monoclinic hafnia (No. 14), C-for-O substitution paired with a La-for-Hf substitution (CO–LaHf), on O bonded to 3 Hf at 2.08 Å on average, magnetization 2 μB per cell at charge +1 and 1 μB per cell at charge 0, not the lowest-energy form at charge 0; r²SCAN (remark: it has rearranged away from the named sites; one charge is never the lowest (negative U); such values missed their lab check); emission width at 0 K (electron capture at charge +1): 0.45 eV
alpha-Al2O3 (R-3c), Hf on Al's site next to interstitial H, net spin 0 μB at charge 0 and 1 μB at charge -1; HISS (remark: such values missed their lab check); emission width at 0 K (hole capture at charge -1): 0.74 eV
rutile titanium dioxide, Os-for-Ti substitution (OsTi), spin-polarized, total moment 2 μB at charge state 0 and 1 μB at charge state -1; r²SCAN (remark: depends on the cell's size; the host also self-traps holes; such values missed their lab check); emission width at 0 K (hole capture at charge -1): 0.42 eV
baddeleyite (zirconium dioxide), Pd-for-Zr substitution (PdZr), spin-polarized, total moment 1 μB at charge state -3 and 0 μB at charge state -4; DD-r²SCAN (remark: it has rearranged away from the named sites; a lower electronic state was found; one vibration describes it poorly; the host also self-traps holes; such values missed their lab check); emission width at 0 K (hole capture at charge -4): 0.40 eV
cubic gallium arsenide, Si-for-As substitution paired with a Ga monovacancy (SiAs–VGa), spin-polarized, total moment 1 μB at charge state -1 and 0 μB at charge state -2; HISS (remark: one charge is never the lowest (negative U); such values missed their lab check); emission width at 0 K (electron capture at charge -1): 0.17 eV; emission width at 0 K (hole capture at charge -2): 0.08 eV
3C-silicon carbide, Sc-for-Si substitution (ScSi), spin-polarized, total moment 0 μB at charge state +1 and 1 μB at charge state 0; HISS (remark: the spin is unsure; may be a broken-symmetry spin state; such values missed their lab check); emission width at 0 K (electron capture at charge +1): 0.43 eV
ordered Hf0.5Zr0.5O2 (No. 7), C-for-O substitution paired with the H interstitial (C_O–H_i), at an O site coordinated by 2 Hf and 2 Zr (mean distance 2.19 Å), magnetic moment 1 μB in charge state -2 and 0 μB in charge state -3, metastable configuration in charge state -2; HSE06 (remark: one charge is never the lowest (negative U); such values missed their lab check); emission width at 0 K (electron capture at charge -2): 0.51 eV
alpha-quartz silica (No. 154), Zr-for-Si substitution paired with the Li interstitial (Zr_Si–Li_i), spin-polarized, total moment 0 μB at charge state +1 and 1 μB at charge state 0; DD-r²SCAN (remark: such values missed their lab check); emission width at 0 K (electron capture at charge +1): 0.62 eV; emission width at 0 K (hole capture at charge 0): 0.62 eV
bixbyite indium(III) oxide, Mo-for-In substitution paired with an In monovacancy (MoIn–VIn), 6-fold O-coordinated In site (mean distance 2.18 Å) and 6-fold O-coordinated In site (mean distance 2.19 Å), total magnetic moment 1 μB for q = +1 and 0 μB for q = 0; DD-r²SCAN (remark: one charge is never the lowest (negative U); such values missed their lab check); emission width at 0 K (electron capture at charge +1): 0.50 eV
monoclinic gallium(III) oxide, Ca-for-Ga substitution paired with a Ga monovacancy (CaGa–VGa), first Ga site 4-coordinate by O, mean 1.84 Å, second Ga site 4-coordinate by O, mean 1.84 Å, spin-only moments 4 μB (charge +2) and 3 μB (charge +1), charge +1 in a higher-lying local minimum; DD-r²SCAN (remark: it has rearranged away from the named sites; one charge is never the lowest (negative U); the same atoms are lower as another defect; the spin is unsure; such values missed their lab check); emission width at 0 K (electron capture at charge +2): 0.59 eV
diamond cubic Si (Fd-3m), Bi on Si's site next to interstitial C, net spin 1 μB at charge 0 and 0 μB at charge -1; DD-r²SCAN (remark: such values missed their lab check); emission width at 0 K (electron capture at charge 0): 0.12 eV; emission width at 0 K (hole capture at charge -1): 0.12 eV
hexagonal gallium nitride, As-for-N substitution paired with an As-for-N substitution (AsN–AsN), spin-polarized, total moment 0 μB at charge state +2 and 1 μB at charge state +1; r²SCAN (remark: such values missed their lab check); emission width at 0 K (electron capture at charge +2): 0.41 eV
beta-Si3N4 (P63/m), vacancy of N next to interstitial H, on the N site with 3 Si neighbours at a mean 1.74 Å, net spin 1 μB at charge -1 and 0 μB at charge -2, in a metastable form at charge -2; r²SCAN (remark: one charge is never the lowest (negative U); such values missed their lab check); emission width at 0 K (hole capture at charge -2): 0.58 eV
cubic diamond (carbon), Mg-vacancy complex (MgC–VC), spin-polarized, total moment 1 μB at charge state +1 and 0 μB at charge state 0; HISS (remark: the spin is unsure; may be a broken-symmetry spin state; such values missed their lab check); emission width at 0 K (electron capture at charge +1): 0.28 eV; emission width at 0 K (hole capture at charge 0): 0.28 eV
sphalerite (zinc sulphide), Ge-for-Zn substitution (GeZn), spin-polarized, total moment 1 μB at charge state +1 and 0 μB at charge state 0; DD-r²SCAN (remark: such values missed their lab check); emission width at 0 K (electron capture at charge +1): 0.36 eV; emission width at 0 K (hole capture at charge 0): 0.31 eV
wurtzite aluminum nitride, Zn-for-Al substitution paired with a N monovacancy (ZnAl–VN), spin-polarized, total moment 0 μB at charge state +2 and 1 μB at charge state +1; HISS (remark: such values missed their lab check); emission width at 0 K (electron capture at charge +2): 0.56 eV